First-principles data

Within r2SCAN, cubic ZrCu₄Ag (F-43m) is found to have an atomic volume of 13.9 Å^3/atom.
B3As2P (Cmc21) was studied in r2SCAN, where its ρ equals 4.55 g cm⁻³, its decomposition energy ΔE_d (compound minus competing phases) equals 35 meV per atom and its cohesive energy equals 4.81 eV/atom.
cubic Bi₂Be₃S₆ (I-43m) was studied in r²SCAN+rVV10, where its ρ equals 4.44 g cm⁻³, its decomposition energy ΔE_d (compound minus competing phases) equals 78 meV per atom and its cohesive energy equals 3.99 eV/atom.
monoclinic Ca₃BiI₃ (P2₁/m) was studied in DD-RSH-CAM with spin-orbit coupling, where its theoretical energy band gap equals 1.99 eV.
Within the study of a defect (r²SCAN, against HSE06's band edges), a Hᵢ center in cubic CaY₂O₄ (Fd-3m) is found to have a ΔE_f of the defect at midgap under optimal growth conditions for its formation of 1.14 eV.
ScBi (P63/mmc) was studied in r²SCAN+rVV10, where its theoretical energy band gap equals 0.00 eV.
Within r²SCAN+rVV10, the (010) surface of CuCd2InSe4 (Cm) is found to have a surface formation energy of 0.46 J m⁻².
Na3Ga3Te2O12 (Ia-3d) was studied in r2SCAN, where its modulus of rigidity (G) equals 64 GPa and its modulus of elasticity equals 161 GPa.
A Be_B center in rhombohedral BN (R3m) was studied in the study of a defect (r²SCAN, against HSE06's band edges), where its ΔE_f of the defect at midgap under optimal growth conditions for its formation equals -0.59 eV.
A Heᵢ center in monoclinic ordered NiGe₀.₇₅Si₀.₂₅ (P2₁/m) was studied in r2SCAN, where its single-atom helium binding energy in the host equals -3.32 eV, its relaxation volume Ω_rel of an interstitial helium atom equals 7.7 Å^3 and its difference in total cell magnetic moment (with minus without one interstitial He atom) equals 0.00 μ_B.
Y3NbO7 (C2221) (start: r²SCAN) was studied in GW (G0W0@r²SCAN), where its theoretical energy band gap equals 5.00 eV.
Within r2SCAN, Pt3Au (P-3m1) is found to have an atomic volume of 15.8 Å^3/atom.
tetragonal Mo₃Si₄ (I4/mmm) was studied in r2SCAN, where its E_f equals -0.41 eV/atom.
Within r²SCAN+U, monoclinic Sr₄MgV₃O₁₃ (P2₁/m) is found to have an atomic volume of 14.7 Å^3/atom.
Within r2SCAN, the (20-23) facet of hexagonal InZr₃N₂ (P6₃/mmc) is found to have a surface formation energy of 1.69 J m⁻².
Tl2Ti4O9 (P-3c1) was studied in r²SCAN+rVV10, where its E_f equals -2.84 eV/atom.